{"compound": "RuCo₁₄Sr₈LiO₃₂", "space_group": "Pm", "method": "r²SCAN+U", "cell volume per atom [A^3/atom]": 11}